With DFT-HSE06, we obtain for the (In$_\text{Ga}$ + Ca$_\text{Ga}$) complex in hexagonal gallium(III) nitride (charge 0, spin 1/2, about C1 symmetry, nucleus: N with 4 Ga at 1.92 to 1.96 Å, 2.88 Å from the atom with the most spin) an isotropic ¹⁴N hyperfine coupling a of 4.04 MHz, an axial ¹⁴N hyperfine coupling b (A∥ = a + 2b) of 3.38 MHz, a quadrupole coupling eQVzz/h of ¹⁴N of 0.23 MHz, a field-gradient asymmetry η of 0.51, a net spin on the atom (in its Voronoi cell) of 0.059 electrons and a net s spin on the atom (in its PAW sphere) of 0.002 electrons.
With RPBE//rev-vdW-DF2, we obtain for the dissociation of adsorbed Ni(PF$_3$)$_4$ into adsorbed Ni(PF$_3$)$_3$ and PF$_3$ on the Al/Ni-terminated NiAl(110) surface bearing 11.0 H atoms per nm² (1.64 nm² cell) (remark: the reactant is unbound in this method, so this means little) an activation barrier from the adsorbed reactant of 1.31 eV.
Calculations on tungsten (W) (#223) (A15 structure, in shear on (001) along [110], other stresses relaxed) with DFT-r2SCAN (remark: the structure may change to another form before the highest stress; past the first instability in r2SCAN) yield a lowest phonon frequency (over a small supercell's wavevectors without the translations, negative if imaginary, at 38.5% shear strain) of -1.59 THz.
Calculations on a single Cr atom adsorbed on monolayer 1T-HfS$_2$ with transition-state theory on HSE06//r2SCAN+rVV10 with r2SCAN+rVV10's prefactor (remark: the same calculation in r2SCAN+rVV10 missed its lab check on barriers; the program warned about an electronic state; may depend on the cell and k-mesh) yield a rate per path of hopping in the easiest direction (25 °C) of 1.9e+06 s⁻¹, a rate per path of hopping in the easiest direction (100 °C) of 3.6e+07 s⁻¹, a rate per path of hopping in the easiest direction (250 °C) of 1.1e+09 s⁻¹ and a rate per path of hopping in the easiest direction (400 °C) of 6.9e+09 s⁻¹.
With vdW-DF2, we obtain for SiF$_4$ adsorbed on the clean Ta(110) surface (coverage 0.81 per nm², reacted: split into SiF3 (on Ta) and F (on Ta), 1 Si-F bond opened) (remark: the same calculation in r2SCAN+rVV10 missed its lab check; other products may be lower) a reactive adsorption energy from the gas (negative if exothermic) of -1.47 eV.
With optB88-vdW//rev-vdW-DF2, we obtain for atomic N adsorbed on Ru(0001) precovered with 1.3 dmbd per nm² (1.59 nm² cell, dmbd: 2,3-dimethylbutadiene) (remark: the same calculation in rev-vdW-DF2 missed its lab check on clean surfaces) a formation energy (against NH3(g) and H2(g)) of -0.43 eV.
With DFT-HSE06, we obtain for the (Si$_\text{N}$ + C$_\text{N}$) complex in β-silicon nitride (charge +1, spin 1/2, on the N site with 3 Si at a mean 1.73 Å and the N site with 3 Si at a mean 1.73 Å, about C1 symmetry, nucleus: Si with 3 N at 1.71 to 1.72 Å and 1 Si at 2.21 Å, 2.21 Å from the atom with the most spin) (remark: this charge is never the stable one; the isotropic part lacks core polarization) an isotropic ²⁹Si hyperfine coupling a of -20.7 MHz and an axial ²⁹Si hyperfine coupling b (A∥ = a + 2b) of -4.98 MHz.
With LAK on r2SCAN geometries, we obtain for an In atom (bonded to 5 O at 2.09 to 2.21 Å) in amorphous In-Ga-Zn oxide (In:Ga:Zn = 2:3:1) (defect-free, quenched sample 7) (remark: such values missed their lab check, which had only other elements; a learned potential made the glass) a quadrupole coupling C_Q of ¹¹⁵In of 262 MHz.
With BEEF-vdW on rev-vdW-DF2 geometries, we obtain for an ordered monolayer of the thiol C4H10S (R-SH → RS* + ½ H2, R = butyl) on unpassivated (001) face of β-Mo$_2$N (5.54 molecules per nm², 1 per cell) (remark: not checked against measurements; r2SCAN+rVV10's magnetism here may be an artefact) a work function of the uncoated surface of 4.06 eV.
Calculations on the (Ti$_\text{Si}$ + P$_\text{Si}$) complex in 4H-silicon carbide (4H polytype, charge +1, C1 symmetry) with PBEsol at r2SCAN's lattice yield a mean distance from P to 4 C neighbours (for the defect's P) of 1.810 Å.
Calculations on Al on Ge's site in alpha-quartz GeO2 (P3121) (charge 0, spin 1/2, about C1 symmetry, nucleus: O with 1 Al at 1.70 Å and 1 Ge at 1.71 Å, 2.77 Å from the atom with the most spin) with DFT-HSE06 (remark: HSE06, which gave the structure, may spread the hole too far) yield an isotropic ¹⁷O hyperfine coupling a of -1.58 MHz, an axial ¹⁷O hyperfine coupling b (A∥ = a + 2b) of -6.63 MHz, a quadrupole coupling eQVzz/h of ¹⁷O of -5.95 MHz, a field-gradient asymmetry η of 0.33, a net spin on the atom (in its Voronoi cell) of 0.037 electrons and a net s spin on the atom (in its PAW sphere) of 0.001 electrons.
Calculations on Cp adsorbates on Ni$_2$Al$_3$(10$\bar{1}$1) with Al termination (1.93 nm² cell) with r2SCAN+rVV10//rev-vdW-DF2 (remark: not checked against measurements; at best metastable in rev-vdW-DF2; a forced packing, past saturation) yield a mean formation energy per adsorbate (6.2 per nm², against CH4(g) and H2(g)) of 6.99 eV.
Calculations on B trapped at a vacancy of Mo in Mo2C (Pbcn) (B next to 1 C and 4 Mo) with DFT-r2SCAN yield a vibrational energy ħω of B in the fixed host (lowest of three modes) of 41 meV, a vibrational energy ħω of B in the fixed host (middle of three modes) of 78 meV and a vibrational energy ħω of B in the fixed host (highest of three modes) of 80 meV.
With HISS, we obtain for the (V$_\text{O}$ + Al$_\text{Si}$) complex in low quartz (silicon dioxide) (net spin 1 μB at charge 0 and 0 μB at charge -1) (remark: one charge is never the lowest (negative U); this method missed its lab check) a transition level above valence band (0/-1) of 4.35 eV and a transition level below conduction band (0/-1) of 4.63 eV.
With r2SCAN+rVV10, we obtain for tetragonal P42/nmc HfO$_2$ with Sc substituting 12.5% of the cation sites and charge-compensating vacancies on 3.12% of the O sites (clamped to the polar phase's (001) plane at 0% biaxial strain, in its own lowest orientation, one quasi-random Hf28Sc4O62 cell) (remark: this method missed its lab check; the tetragonal cell is distorted, and is tetragonal only on average) a mean static permittivity (at fixed strain) of 29.2, a static permittivity normal to the film (at fixed strain, with its fourfold axis in the film's plane) of 31.7, a lowest principal static permittivity (at fixed strain) of 19.4, a middle principal static permittivity (at fixed strain) of 31.8 and a highest principal static permittivity (at fixed strain) of 36.6.
With BEEF-vdW on rescaled rev-vdW-DF2 geometries, we obtain for Pd in place of one Rh atom 4.0 Å below the Rh(110) surface (remark: the same calculation in rev-vdW-DF2 missed its lab check on pure metals) a substitution energy (Pd taken from solid Pd, Rh returned to solid Rh) of 0.30 eV and a segregation energy (from the like site 5.2 Å deep, negative if this site is favored) of -0.01 eV.
Calculations on the aqueous-phase indium–arsenic bond oxidation of In(OH)$_2$(H$_2$O)-AsH$_2$ (a model cluster for InAs) with H$_2$O$_2$ as the oxidizing agent and H$_3$O⁺ present (3 further explicit waters, etchant at 1 mol/L, its parts already together, multistep oxidation) with LC-ωPBE-D3(BJ)/SMD//B3LYP-D4 (remark: this method missed its lab check; B3LYP-D4 and ωB97M-V disagree, so the saddle may be misplaced; the metal has fewer neighbors than in many solids, so may react far more easily than its film; the metal may hold too few waters; ωB97M-V's barriers on metals are below measured ones) yield a Gibbs energy barrier at 25 °C (largest rise from the reactants or any minimum reached first) of 123.1 kJ/mol and a log10 of the Eyring rate per bond in s⁻¹ (25 °C, 1 mol/L of preassociated etchant) of -8.8.
Calculations on diamond(100)-(2×1) with one H per dimer atom, HCl coverage 3.0 nm⁻² (1.01 nm² cell) with r2SCAN+rVV10 (remark: a rebuilt layer, which a real surface needn't reach) yield a mean Bader charge (added Cl bonded to 1 H) of -0.36 e and a mean Cl-H bond length (added Cl bonded to 1 H) of 1.303 Å.
With LDA on PBEsol geometries, we obtain for randomly placed Al vacancies in RuAl (Pm-3m) (6.1 per 100 lattice sites, or 12% of the Al sites, begun with parallel moments) (remark: relaxed without spin) a density of states at the Fermi level of 0.87 states/(eV atom).
With r2SCAN+rVV10, we obtain for polar orthorhombic (Pca21) ZrO2 with Ca on 6.25% of the cation sites and Nb on 12.5% of the cation sites (stress-free, one quasi-random Zr26Nb4Ca2O64 cell, uniform polarization reversal with oxygen crossing the cation planes, through Pbcm) (remark: this method missed its lab check; real films switch at far lower fields) an intrinsic coercive field from the path's steepest slope (forward) of 13.6 MV/cm and an intrinsic coercive field from the path's steepest slope (backward) of 16.4 MV/cm.
Calculations on the band of the Al-C stretch of CH3 bonded to Al (mixed with the motion of the slab's own bonds; one mode per cell) at the reacting site after the step AlMe2* → AlMe* + Me* (earlier: AlMe3 monomer dissociates at its bond to Me) on bare amorphous-InGaZnO$_4$ surface (1.2 nm² cell) with rev-vdW-DF2 (remark: not checked against measurements; one small patch, and a learned potential made the glass; the product may have lower forms) yield an infrared intensity (per cell, field normal to the surface) of 3.6 km/mol.
Calculations on [WOF$_5$]²⁻ dissolved in water (octahedral, doublet) with ωB97M-V/SMD//B3LYP-D4 with no outer waters yield a lowest Wiberg bond order from W to F of 0.44, a highest Wiberg bond order from W to F of 0.53 and a Wiberg bond order from W to oxo of 1.70.
With r2SCAN with semicore states, we obtain for a Ga atom (bonded to 4 O at 1.83 to 1.84 Å) in amorphous 1:2:1 indium-gallium-zinc oxide (defect-free, quenched sample 6) (remark: such values missed their lab check; a learned potential made the glass) a quadrupole coupling C_Q of ⁷¹Ga of 17.7 MHz.
Calculations on solid Os(C7H7O)(C5H5) (C7H7O has SMILES CC([O-])=C1C=CC=C1) (molecular crystal, space group P21/c, 4 formula units per primitive cell, hypothetical packing copied from the Ru analogue) with PBE0-D4//rev-vdW-DF2 (remark: the same calculation in rev-vdW-DF2 missed its lab check on differences between like compounds) yield a static sublimation energy (no vibrations) of 106.5 kJ/mol, a sublimation enthalpy at 298 K of 100.1 kJ/mol and a D4 dispersion part of the static sublimation energy of 100.4 kJ/mol.